MgCdSSe (space group R3m), +2.4% uniaxial strain along [0001] by vdW-DF => frequency of the lowest Γ-point optical mode (negative values denote imaginary frequencies) 53.60 cm-1
Fe2Se3O9 (space group P6_3/m, No. 176) by r²SCAN (remark: not the ground state) => calculated energy band gap 1.27 eV
In2Ga2AlAs5 (space group R3m, No. 160) by PET-OMat-S (machine-learned potential) => polycrystalline shear modulus in the Voigt-Reuss-Hill approximation 30.67 GPa, VRH-averaged elastic modulus E 77.56 GPa
B32 NaTl, (110) in-plane biaxial strain of +2% by PBE => calculated energy band gap 0.00 eV